## adsorbed WO(OH)Cl2 on Si-terminated tetragonal WSi2(112)
r²SCAN+rVV10//rev-vdW-DF2 results
remark: the same calculation in rev-vdW-DF2 missed its lab check; the surface itself rearranges
formation energy w.r.t. W(s) + HCl(g) + H2O(g) + H2(g): -3.57 eV

## N + Ti system (two neutral atoms in free space), lowest electronic state found, relative to the separate atoms
scalar-relativistic r²SCAN results
remark: not checked against measurements
pair potential V(r) at r = 0.35 Å: 962.9 eV
pair potential V(r) at r = 0.4 Å: 697.8 eV
pair potential V(r) at r = 0.45 Å: 518.9 eV
pair potential V(r) at r = 0.5 Å: 387.1 eV
pair potential V(r) at r = 0.6 Å: 211.1 eV

## substitutional Ge on the Sn site in freestanding SnO monolayer
r²SCAN+rVV10 results
remark: an unsure charge correction; such values missed their lab check
(−1/−2) level relative to the valence band maximum: 3.75 eV
(−1/−2) level's depth below the conduction band minimum: -0.33 eV
(-1/-2) charge transition level relative to the vacuum level: -2.10 eV
(+2/0) level relative to the valence band maximum: 0.14 eV
(+2/0) level's depth below the conduction band minimum: 3.27 eV
(+2/0) charge transition level relative to the vacuum level: -5.71 eV

## initially unpassivated copper (111) surface with fluorine adsorbed to an areal density of 18.2 atoms/nm², removal of one surface atom as Cu(g), 0.66 nm² cell
RPBE//r²SCAN+rVV10 results
remark: not checked against measurements; a rebuilt layer, which a real surface needn't reach; an upper bound
ΔE_rem (minimum over sites found, any ligands supplied by the surface): 2.79 eV